Simulation summary

With DD-PBE0 on HSE06 geometries, we obtain for Mg on Al's site next to Mg on Al's site in α-Al2O3 in R-3c (charge 0, spin 1, about Ci symmetry, nucleus: Al with 6 O at 1.83 to 2.01 Å, 1.84 Å from the atom with the most spin, mean of 2 alike) (remark: the isotropic part lacks core polarization) a ²⁷Al Fermi contact coupling A_iso of -12.5 MHz and an axial part b of the aluminum-27 hyperfine interaction (A∥ = A_iso + 2b) of 0.65 MHz. Calculations on a Hf atom occupying an Al lattice site complexed with a Zr atom occupying an Al lattice site in 2H-AlN (charge +1, spin 1/2, about C1 symmetry, nucleus: Al with 4 N at 1.86 to 1.90 Å, 3.15 Å from the atom with the most spin) with PBEsol on HSE06 geometries (remark: the isotropic part lacks core polarization) yield a ²⁷Al Fermi contact coupling A_iso of 14.7 MHz and an axial part b of the aluminum-27 hyperfine interaction (A∥ = A_iso + 2b) of 0.72 MHz.